Calculations on ZrHfRu2 (space group P4/mmm) (on the lattice of ZrTaRu2) with WC yield a density of states within about 0.2 eV of the Fermi level of 0.355 states/eV per atom and a mean Fermi velocity of 5.025 10⁵ m/s.
With HSE06, we obtain for RuPt (space group Pm3̄m) (cell parameters taken from RuAl) a density of states within about 0.2 eV of the Fermi level of 0.759 states/eV per atom and a mean Fermi velocity of 6.856 10⁵ m/s.
With LDA, we obtain for AlPd2Ga (space group Cmcm) a density of states within about 0.2 eV of the Fermi level of 0.340 states/eV per atom.
Calculations on Y₂CuAl (space group Fm3̄m) with WC yield a density of states within about 0.2 eV of the Fermi level of 0.898 states/eV per atom and a mean Fermi velocity of 2.475 10⁵ m/s.
With MS0, we obtain for NbMoSi₄ (space group C2/m) (under an applied pressure of 1.5 GPa) a density of states within about 0.2 eV of the Fermi level of 0.269 states/eV per atom.
With PBEsol, we obtain for ScZr₂MgN (space group P4/mmm) a density of states within about 0.2 eV of the Fermi level of 0.479 states/eV per atom.
With r2SCAN, we obtain for Ta2AlCo5 (space group C222) (+1.2% uniaxial strain along [100]) a density of states within about 0.2 eV of the Fermi level of 0.546 states/eV per atom, a spin polarisation near the Fermi level of -38.61 %, a largest spin moment on one atom of 1.580 μB, an energy relative to the unstrained cell of 1.203 meV/atom and a uniaxial stress, positive in tension of 2.830 GPa.
With r2SCAN, we obtain for Ti₄S₃O₃ (space group C2) a density of states within about 0.2 eV of the Fermi level of 0.463 states/eV per atom, a spin polarisation near the Fermi level of 13.83 % and a largest spin moment on one atom of 0.570 μB.
Calculations on LaZnSi (space group P6₃/mmc) with HSE06 yield a density of states within about 0.2 eV of the Fermi level of 0.535 states/eV per atom, a shear modulus (Hill average) of 62.46 GPa, a Young's modulus (Hill average) of 148.6 GPa, an elastic constant C11 of 179.6 GPa, an elastic constant C12 of 40.37 GPa and an elastic constant C13 of 40.80 GPa.
Calculations on HfPdCuIn (space group F4̄3m) with r2SCAN+D3(BJ)-ATM+SOC yield a density of states within about 0.2 eV of the Fermi level of 0.361 states/eV per atom and a mean Fermi velocity of 5.413 10⁵ m/s.
With HSE06, we obtain for LaAuAs (space group P6₃/mmc) (cell parameters taken from LaPdAs) a density of states within about 0.2 eV of the Fermi level of 0.705 states/eV per atom.
With AM05, we obtain for Mg₂YPd₂ (space group I4/mmm) (cell parameters taken from Mg₂YNi₂) a density of states within about 0.2 eV of the Fermi level of 0.477 states/eV per atom.
Calculations on In₃GaN₂As₂ (space group Amm2) with PBEsol yield a density of states within about 0.2 eV of the Fermi level of 0.192 states/eV per atom, a shear modulus (Hill average) of 30.63 GPa, a Young's modulus (Hill average) of 82.18 GPa, a Poisson's ratio (Hill average) of 0.341, a Vickers hardness (empirical estimate) of 4.626 GPa and a longitudinal speed of sound in a polycrystal of 4.535 km/s.
With HSEsol, we obtain for Pt₂Si (space group I4/mmm) a density of states within about 0.2 eV of the Fermi level of 0.203 states/eV per atom and a mean Fermi velocity of 12.64 10⁵ m/s.
Calculations on InAl₃N₂As₂ (space group P3m1) (biaxial ε∥ = -1%, (112̄0) plane) with r2SCAN yield a density of states within about 0.2 eV of the Fermi level of 0.047 states/eV per atom, an energy relative to the unstrained cell of 1.993 meV/atom and a mean in-plane stress, positive in tension of -1.884 GPa.
Calculations on MgZr₂Rh (space group P4mm) (under an applied pressure of 6 GPa) with HISS yield a density of states within about 0.2 eV of the Fermi level of 0.359 states/eV per atom and a mean Fermi velocity of 5.024 10⁵ m/s.
With HSE06, we obtain for YRuSi (space group P4/nmm) a density of states within about 0.2 eV of the Fermi level of 0.496 states/eV per atom, a shear modulus (Hill average) of 69.57 GPa, a Young's modulus (Hill average) of 172.6 GPa, an elastic constant C11 of 244.9 GPa, an elastic constant C12 of 82.80 GPa and an elastic constant C13 of 62.11 GPa.
With mBEEF, we obtain for Ru₂PtAl₃ (space group Cmmm) a density of states within about 0.2 eV of the Fermi level of 0.215 states/eV per atom.
Calculations on ZnGe (space group Cm) with optB88-vdW yield a density of states within about 0.2 eV of the Fermi level of 0.466 states/eV per atom.
Calculations on CaCuRuGe₂ (space group I4̄m2) with HSE12 yield a density of states within about 0.2 eV of the Fermi level of 0.438 states/eV per atom.
Calculations on La₃Zn₂Ga (space group Cmmm) with r2SCAN yield a density of states within about 0.2 eV of the Fermi level of 1.048 states/eV per atom, a Drude plasma energy (mean over directions) of 3.604 eV and a resistivity times mean free path, ρλ (mean over directions) of 15.77 10⁻¹⁶ Ω m².
With r2SCAN, we obtain for Mg3La (space group P63/mmc) a density of states within about 0.2 eV of the Fermi level of 0.889 states/eV per atom.
With r2SCAN, we obtain for FeIr₇ (space group Fm3̄m) (under an applied pressure of 10 GPa) (remark: not the ground state; doubtful) a density of states within about 0.2 eV of the Fermi level of 0.690 states/eV per atom.
With HSE06, we obtain for Mg₂PtAg (space group Fm3̄m) a density of states within about 0.2 eV of the Fermi level of 0.283 states/eV per atom and a mean Fermi velocity of 11.92 10⁵ m/s.
Calculations on Pd₂In (space group Fd3̄m) (cell parameters taken from Ni₂In) with PBEsol yield a density of states within about 0.2 eV of the Fermi level of 0.601 states/eV per atom.
With revTPSS, we obtain for Sn₂C₃Si₃ (space group R3m) a density of states within about 0.2 eV of the Fermi level of 0.219 states/eV per atom.
Calculations on ZrTaW2Ge2 (space group P4mm) with r2SCAN yield a density of states within about 0.2 eV of the Fermi level of 0.645 states/eV per atom.
Calculations on HfSiC₂ (space group Pmn2₁) with r2SCAN yield a density of states within about 0.2 eV of the Fermi level of 0.141 states/eV per atom.
With HSE06, we obtain for A15 Nb₃Sb (biaxial ε∥ = +1.2%, (110) plane) a density of states within about 0.2 eV of the Fermi level of 0.296 states/eV per atom, an energy relative to the unstrained cell of 5.394 meV/atom and a mean in-plane stress, positive in tension of 3.841 GPa.
With LDA, we obtain for SrLaPt₂Zn₂ (space group P3̄m1) (remark: doubtful) a density of states within about 0.2 eV of the Fermi level of 0.555 states/eV per atom.
Calculations on Pt₃PdSi₂ (space group C222) with HSE06 yield a density of states within about 0.2 eV of the Fermi level of 0.223 states/eV per atom, a shear modulus (Hill average) of 69.21 GPa, a Young's modulus (Hill average) of 187.4 GPa, a Poisson's ratio (Hill average) of 0.354, a longitudinal speed of sound in a polycrystal of 4.757 km/s and a transverse speed of sound in a polycrystal of 2.263 km/s.
Calculations on Ta₄MoC₄ (space group I4/m) with PBEsol yield a density of states within about 0.2 eV of the Fermi level of 0.240 states/eV per atom, a shear modulus (Hill average) of 201.4 GPa, a Young's modulus (Hill average) of 493.6 GPa, an elastic constant C11 of 602.5 GPa, an elastic constant C12 of 171.9 GPa and an elastic constant C13 of 105.9 GPa.